Crystal; Symmetry; Case; Theory; Remark; Result
SiO₂-covered 4H-SiC(1-100); -; "O atom (bonded to 2 Si at 1.65 Å with an angle of 116°; 3.9 Å from the defect's centre; 4.2 Å into the amorphous SiO2 from the interface) at a Si dangling bond (backed by three C) with added F (charge 0; 0.5 Å into the amorphous SiO2 from the interface) in a stack"; PBEsol ΔSCF on HSE06 geometries; "atoms' shifts narrowly missed their lab check; one small model of the interface"; "ΔE_B(O 1s) referenced to the average line position inside the a-SiO₂ layer without the defect -0.23 eV; O 1s ΔBE (initial-state part, ref. mean BE inside a-SiO₂ without the defect) -0.23 eV; ΔBE(O 1s), final-state component, w.r.t. avg. BE inside defect-free a-SiO₂ 0.00 eV"
the gas-phase reaction Hf(CH3)2Cp2 + Si(NH2)4 → Hf(CH3)(NH2)Cp2 + Si(CH3)(NH2)3; -; "second reactant: a molecular model of an amino group; surface modeled: silicon nitride"; PW6B95-D3(BJ)//ωB97X-D3(BJ); not checked against measurements; 298 K reaction enthalpy -35.2 kJ mol⁻¹
gaseous PdCl2(PMe3); -; name: dichloro(trimethylphosphine)palladium; PBE0-D3(BJ)//ωB97X-D3(BJ); not checked against measurements; "vertical IE 8.56 eV; adiabatic ionization energy (AIE) 8.38 eV; vertical first electron affinity 1.35 eV; adiabatic electron affinity 1.91 eV; VDE (anion) 2.44 eV"
single Bi atom on free-standing pristine h-BN monolayer; -; -; RPBE on r²SCAN+rVV10 geometries; "not checked against measurements; assumes that the spin changes freely"; energy barrier for passing through the monolayer from the landing site 10.26 eV
fluorinated β-Ga₂O₃ (010) surface with an F coverage of 11.6 nm⁻²; -; reaction Ga(CH3COO)3* → Ga vacancy + Ga(CH3COO)3(g) at a top Ga atom (originally bonded to 3 F and 2 O), 1.37 nm² surface cell; ωB97M-V//r²SCAN+rVV10; "not checked against measurements; a state may be metastable; the surface is metastable, as it has a lower form"; energy change on desorption of the etch product 5.74 eV
benzene adsorbed on amorphous Al2O3 with 7.2 OH per nm²; -; coverage 0.90 per nm², intact; rev-vdW-DF2//r²SCAN+rVV10; "not checked against measurements; one small patch, and a learned potential made the glass; the surface is metastable, as it has a lower form"; adsorption energy, defined as E(adsorbate/surface) − E(surface) − E(free adsorbate) -0.61 eV
Al(C₂H₅)/RhAl(110) with mixed Al/Rh termination; -; -; RPBE//rev-vdW-DF2; the same calculation in rev-vdW-DF2 missed its lab check; ΔE_f (vs. Al(s), CH₄(g), H₂(g)) 0.30 eV
dissociative electron capture by TiF(OH)₃ in the gas phase giving TiF(OH)₂ + OH⁻; -; -; ωB97M-V//ωB97X-D3(BJ); not checked against measurements; reaction threshold energy from thermochemistry at 0 K 2.66 eV
Ge; P63/mmc; Bi on Ge's site at the I3 (T2) stacking fault on (0001), charge +1; r²SCAN (VASP); not checked against measurements; ΔE_seg (site adjacent to the fault plane, nearest position, negative = segregation favored) -0.003 eV
amorphous 1:1:4 indium-gallium-zinc oxide; -; O atom (bonded to 1 In, 1 Ga and 2 Zn at 1.81 to 2.59 Å), non-defective cell, melt-quench realization 2; r²SCAN; "such values missed their lab check; a learned potential made the glass"; "C_Q(¹⁷O) 2.08 MHz; electric field gradient asymmetry parameter 0.65"
clean GaAs(110) surface; -; recoil ejection of As from the surface, kick 25° from the outward normal at a random open azimuth to the As atom, which has 3 As-Ga bonds to the surface and is outermost, 1.35 nm² cell at 0 K; RPBE on r²SCAN geometries; not checked against measurements; energy cost of removing a neutral arsenic atom with all atomic positions fixed 4.94 eV
amorphous InGaZnO4 of low density (4.75 g/cm³); -; "Zn atom (neighbours O at 1.90, 1.94, 1.95 and 2.25 Å; nearest metal Ga at 3.06 Å; 2.4 Å from the defect) at interstitial H (charge +1; as a hydroxyl; nearest metals Zn at 2.4 Å, Zn at 2.4 Å, Ga at 2.7 Å, In at 2.9 Å and Zn at 3.4 Å)"; r²SCAN ΔSCF; "not checked against measurements; a learned potential made the glass; without the cell's charged background, about 0.2 eV higher per unit of positive charge"; ΔBE(Zn 2p) relative to the Zn mean in the defect-free film 0.20 eV
amorphous In-Ga-Zn oxide (In:Ga:Zn = 5:1:3); -; "O atom (bonded to 3 In; to 3 In and 1 Zn without the defect; 2.15 Å from the defect) at interstitial H (charge -1; as a hydroxyl; nearest metals Zn at 2.6 Å, In at 2.6 Å, Zn at 3.0 Å, In at 3.0 Å and In at 3.2 Å)"; LAK on r²SCAN geometries; "such values missed their lab check; a learned potential made the glass; it may ionize in a larger cell; metals trap two of the electrons, and in HSE06 such forms are almost never as stable as charge +1; includes a lasting rearrangement of the glass"; C_Q(¹⁷O) 3.27 MHz
amorphous SiO₂ with 4.1 OH/nm²; -; "reaction [C5H13O2Si]* + Ru(PhEt)(Et-chd) → [C5H13O2Si]Ru(PhEt)* + Et-chd (Ru(PhEt)(Et-chd) = (1-ethyl-1,4-cyclohexadiene)(ethylbenzene)ruthenium) at a full inhibitor layer of trimethoxy(propyl)silane (bound by Si(nPr)(OMe)3 + H* → SiC5H13O2* + CH4O; 2.8 per nm²), less one molecule per cell,, 1.45 nm² supercell"; HSE06-D3(BJ)//r²SCAN+rVV10; "not checked against measurements; from a constrained structure, not a true saddle; one patch of a glass that a learned potential made; the constraint may raise the top; the products lie above the transition state; the slab has a lower form"; TS energy relative to separated reactants 2.05 eV
Ta₂Se₃; P2₁/m; after r2SCAN structural relaxation, unit cell with b < a < c; r²SCAN+SOC + Boltzmann transport with a constant mean free path; "the same calculation in r2SCAN missed its lab check; so anisotropic that a polycrystal's value can lie far from the mean"; "1/(e·abs(mean R_H)) at 295 K 0.666 ×10²² cm⁻³; Hall mobility μ_H at 295 K per nanometer of mean free path 1.98 cm²/(V s)"
homoepitaxial Ir adatom on Ir(100); -; -; PBEsol; the same calculation in r2SCAN+rVV10 missed its lab check on barriers; "minimum activation energy for surface diffusion by hopping 1.228 eV; exchange-mechanism migration barrier of the adatom at the surface 0.709 eV"